| Compound | Symmetry | Method | Result |
|---|---|---|---|
| FeGeOSe | P212121 | r2SCAN meta-GGA | maximum sphere-projected spin moment 3.13 Bohr magnetons; mean spin splitting ⟨ΔE_s⟩ of the filled bands (topmost 1 eV) 0.074 eV; average spin splitting in the lowest 1 eV of unoccupied states 0.040 eV; energy of the most stable non-altermagnetic spin configuration with respect to the most stable altermagnetic one 9.2 meV per magnetic atom |
| CeS2I2 | P-1 | r2SCAN+rVV10 | average Bader volume per Ce atom 19.0 Å^3; average Bader volume per S atom 28.2 Å^3; average Bader volume per I atom 46.9 Å^3 |
| Pd3RhY4 | No. 25 | r2SCAN meta-GGA | single-crystal elastic constant C11 111 GPa; single-crystal elastic constant C12 82.4 GPa; single-crystal elastic constant C13 57.9 GPa; single-crystal elastic constant C22 121 GPa; single-crystal elastic constant C23 91.2 GPa; single-crystal elastic constant C33 139 GPa |
| Mg14MnCu | P-6m2 | r2SCAN meta-GGA | heat of formation 0.04 eV/atom |